Simulation summary

With DFT (r2SCAN), we obtain for NiGe (space group P63/mmc) a percent change of axes for 1 percent of volume (a) of 0.36 and a percent change of axes for 1 percent of volume (c) of 0.29.
With DFT (r2SCAN), we obtain for orthorhombic scandium sesquisulfide (space group Fddd, orthorhombic) a percent change of axes for 1 percent of volume (a) of 0.36, a percent change of axes for 1 percent of volume (b) of 0.35 and a percent change of axes for 1 percent of volume (c) of 0.29.
Calculations on tetragonal neodymium magnesium silicide NdMgSi2 (space group I41/amd, tetragonal) with DFT (r2SCAN) yield a percent change of axes for 1 percent of volume (a) of 0.37 and a percent change of axes for 1 percent of volume (c) of 0.26.
Calculations on tetragonal Ba3Sr9Al4O16F4 (space group P422, tetragonal) with DFT (r2SCAN) yield a percent change of axes for 1 percent of volume (a) of 0.37 and a percent change of axes for 1 percent of volume (c) of 0.25.
Calculations on orthorhombic barium iron indium oxide Ba2FeInO5 (space group Imma, orthorhombic) with r2SCAN+U yield a percent change of axes for 1 percent of volume (a) of 0.33, a percent change of axes for 1 percent of volume (b) of 0.42 and a percent change of axes for 1 percent of volume (c) of 0.25.
With r2SCAN+rVV10, we obtain for Bi4As2S3 (space group P-3m1) a percent change of axes for 1 percent of volume (a) of 0.17 and a percent change of axes for 1 percent of volume (c) of 0.66.
Calculations on tetragonal zirconium titanate (space group I41/a, tetragonal) with DFT (r2SCAN) yield a percent change of axes for 1 percent of volume (a) of 0.26 and a percent change of axes for 1 percent of volume (c) of 0.48.
Calculations on monoclinic MgSiAsP (space group Cc, monoclinic) with DFT (r2SCAN) yield a percent change of axes for 1 percent of volume (a) of 0.24, a percent change of axes for 1 percent of volume (b) of 0.24 and a percent change of axes for 1 percent of volume (c) of 0.40.
With DFT (r2SCAN), we obtain for monoclinic nickel palladium silicide NiPd3Si4 (space group P21/m, monoclinic) a percent change of axes for 1 percent of volume (a) of 0.30, a percent change of axes for 1 percent of volume (b) of 0.42 and a percent change of axes for 1 percent of volume (c) of 0.28.
With r2SCAN+U, we obtain for orthorhombic samarium manganite a percent change of axes for 1 percent of volume (a) of 0.56, a percent change of axes for 1 percent of volume (b) of 0.14 and a percent change of axes for 1 percent of volume (c) of 0.30.
With DFT (r2SCAN), we obtain for BaPd2As2 (space group I4/mmm) a percent change of axes for 1 percent of volume (a) of 0.33 and a percent change of axes for 1 percent of volume (c) of 0.33.
Calculations on inverse spinel nickel manganite (space group Imma, orthorhombic) with r2SCAN+U yield a percent change of axes for 1 percent of volume (a) of 0.32, a percent change of axes for 1 percent of volume (b) of 0.36 and a percent change of axes for 1 percent of volume (c) of 0.32.
With DFT (r2SCAN), we obtain for hexagonal strontium aluminum germanide SrAlGe (space group P-6m2, hexagonal) a percent change of axes for 1 percent of volume (a) of 0.23 and a percent change of axes for 1 percent of volume (c) of 0.55.
Calculations on monoclinic magnesium dimolybdate (space group P21/c, monoclinic) with DFT (r2SCAN) yield a percent change of axes for 1 percent of volume (a) of 0.11, a percent change of axes for 1 percent of volume (b) of 0.18 and a percent change of axes for 1 percent of volume (c) of 0.64.
Calculations on IrP3O9 (space group P-1) with DFT (r2SCAN) yield a percent change of axes for 1 percent of volume (a) of 0.19, a percent change of axes for 1 percent of volume (b) of 0.47 and a percent change of axes for 1 percent of volume (c) of 0.31.
Calculations on rhombohedral calcium iron rhodium oxide Ca3FeRhO6 (space group R-3c, rhombohedral) with r2SCAN+U yield a percent change of axes for 1 percent of volume (a) of 0.36 and a percent change of axes for 1 percent of volume (c) of 0.28.
With DFT (r2SCAN), we obtain for CaZn11 (space group I41/amd) a percent change of axes for 1 percent of volume (a) of 0.34 and a percent change of axes for 1 percent of volume (c) of 0.32.
Calculations on M-type gadolinium tantalate (space group C2/c, monoclinic) with DFT (r2SCAN) yield a percent change of axes for 1 percent of volume (a) of 0.31, a percent change of axes for 1 percent of volume (b) of 0.47 and a percent change of axes for 1 percent of volume (c) of 0.25.
With DFT (r2SCAN), we obtain for orthorhombic lanthanum yttrium oxide a percent change of axes for 1 percent of volume (a) of 0.25, a percent change of axes for 1 percent of volume (b) of 0.47 and a percent change of axes for 1 percent of volume (c) of 0.28.
Calculations on tetragonal Ba2ZrSe2S2 (space group I4/mmm, tetragonal) with r2SCAN+rVV10 yield a percent change of axes for 1 percent of volume (a) of 0.30 and a percent change of axes for 1 percent of volume (c) of 0.39.
With DFT (r2SCAN), we obtain for YPd2O4 (space group I41/a) a percent change of axes for 1 percent of volume (a) of 0.39 and a percent change of axes for 1 percent of volume (c) of 0.22.
Calculations on tetragonal indium bismuth antimonide In2BiSb (space group I-42d, tetragonal) with r2SCAN+rVV10 yield a percent change of axes for 1 percent of volume (a) of 0.34 and a percent change of axes for 1 percent of volume (c) of 0.33.
With DFT (r2SCAN), we obtain for monoclinic lanthanum chromium oxide La2CrO6 (space group C2/c, monoclinic) a percent change of axes for 1 percent of volume (a) of 0.38, a percent change of axes for 1 percent of volume (b) of 0.28 and a percent change of axes for 1 percent of volume (c) of 0.35.
With DFT (r2SCAN), we obtain for D0c Pt3Al a percent change of axes for 1 percent of volume (a) of 0.33 and a percent change of axes for 1 percent of volume (c) of 0.33.
With DFT (r2SCAN), we obtain for orthorhombic Nb-Pd compound NbPd2 (space group Immm, orthorhombic) a percent change of axes for 1 percent of volume (a) of 0.43, a percent change of axes for 1 percent of volume (b) of 0.22 and a percent change of axes for 1 percent of volume (c) of 0.35.
Calculations on orthorhombic La-Ni-Sn compound LaNiSn (space group Pnma, orthorhombic) with DFT (r2SCAN) yield a percent change of axes for 1 percent of volume (a) of 0.21, a percent change of axes for 1 percent of volume (b) of 0.27 and a percent change of axes for 1 percent of volume (c) of 0.52.
With DFT (r2SCAN), we obtain for monoclinic La3SbO3 (space group C2/m, monoclinic) a percent change of axes for 1 percent of volume (a) of 0.39, a percent change of axes for 1 percent of volume (b) of 0.18 and a percent change of axes for 1 percent of volume (c) of 0.40.
Calculations on rhombohedral mercury cadmium oxide HgCd2O3 (space group R-3m, rhombohedral) with DFT (r2SCAN) yield a percent change of axes for 1 percent of volume (a) of 0.46 and a percent change of axes for 1 percent of volume (c) of 0.08.
Calculations on tetragonal hafnium titanate (space group I41/a, tetragonal) with DFT (r2SCAN) yield a percent change of axes for 1 percent of volume (a) of 0.27 and a percent change of axes for 1 percent of volume (c) of 0.46.
With DFT (r2SCAN), we obtain for monoclinic Ba2Ca(BO3)2 (space group C2/m, monoclinic) a percent change of axes for 1 percent of volume (a) of 0.19, a percent change of axes for 1 percent of volume (b) of 0.16 and a percent change of axes for 1 percent of volume (c) of 0.59.
Calculations on orthorhombic hafnium dioxide (space group Pca21, orthorhombic) with DFT (r2SCAN) yield a percent change of axes for 1 percent of volume (a) of 0.36, a percent change of axes for 1 percent of volume (b) of 0.29 and a percent change of axes for 1 percent of volume (c) of 0.35.
Calculations on monoclinic gallium(II) telluride with r2SCAN+rVV10 yield a percent change of axes for 1 percent of volume (a) of 0.61, a percent change of axes for 1 percent of volume (b) of 0.11 and a percent change of axes for 1 percent of volume (c) of 0.45.